DFT results

1. GaAl3AsSb3 (P3m1), +2.4% uniaxial strain along [0001], other dimensions held: DFT (r2SCAN) lowest ω_opt(Γ) (< 0 if imaginary) 45.80 1/cm
2. SnCl3 (R-3, #148): rVV10 lowest ω_opt(Γ) (< 0 if imaginary) 32.76 1/cm
3. Cd3ZnS3Te (Pm, #6), +1% biaxial strain in the (010) plane, other dimensions held: DFT (PBEsol) lowest ω_opt(Γ) (< 0 if imaginary) 42.91 1/cm
4. NiCo2Pt (P4/mmm, #123): SevenNet-l3i5 (machine-learned potential) lowest ω_opt(Γ) (< 0 if imaginary) 61.58 1/cm
5. Pb2Sn2SSe3 (Pmm2), -1.5% uniaxial strain along [010]: DFT (r2SCAN) lowest ω_opt(Γ) (< 0 if imaginary) -101.8 1/cm
6. Cd3Be3Se4Te2 (P3m1, #156): DFT (PBEsol) lowest ω_opt(Γ) (< 0 if imaginary) 25.48 1/cm
7. CuGa3Sb2Te2 (P-4m2, #115): DFT (r2SCAN) lowest ω_opt(Γ) (< 0 if imaginary) 49.08 1/cm
8. MgHg5Se4Te2 (P3m1, #156), +2% biaxial strain in the (0001) plane: SG4 lowest ω_opt(Γ) (< 0 if imaginary) 14.53 1/cm
9. Sc3CoAu2 (P4/mmm, #123): hybrid DFT (HSE06) lowest ω_opt(Γ) (< 0 if imaginary) 62.08 1/cm
10. Lu2PtAl (Amm2): DFT (PBEsol) lowest ω_opt(Γ) (< 0 if imaginary) 75.47 1/cm
11. BaScIn2 (P4/mmm): DFT (PBEsol) lowest ω_opt(Γ) (< 0 if imaginary) 75.81 1/cm
12. TaMnFeSn (F-43m, #216): optPBE-vdW lowest ω_opt(Γ) (< 0 if imaginary) 151.8 1/cm
13. WC-type ZrTe, +0.75% uniaxial strain along [11-20]: hybrid DFT (HSE06) lowest ω_opt(Γ) (< 0 if imaginary) 207.9 1/cm
14. VCrIr3Mn3 (P-6m2, #187), +2% uniaxial strain along [11-20], other dimensions held: SevenNet-l3i5 (machine-learned potential) lowest ω_opt(Γ) (< 0 if imaginary) -70.40 1/cm
15. Pt5GaP (P4/mmm): hybrid DFT (HSE06) lowest ω_opt(Γ) (< 0 if imaginary) 59.20 1/cm
16. WC-type MoN (P-6m2), +1.2% shear strain between [11-20] and [0001]: DFT (r2SCAN) lowest ω_opt(Γ) (< 0 if imaginary) 484.4 1/cm